Simulation summary

Compound, Case, Theory, Remark, "Defect formation energy of the additional O, from O₂ at 0 K, without corrections [eV]"
"Mo/o-Hf₀.₅Zr₀.₅O₂/Mo stack in short circuit ((001)-oriented Pca2_1 film, (110)-oriented metal)", "8 cation planes thick, ordered alloy, bcc Mo strained to fit the film, abrupt single-domain model, polarization counted from cubic fluorite, polarized from bottom to top, with one added O atom between cation planes 4 and 5 from the bottom, one per 79 Å², neutral cell", PBEsol with a finer k-mesh on r2SCAN+rVV10 geometries, not checked against measurements, 1.27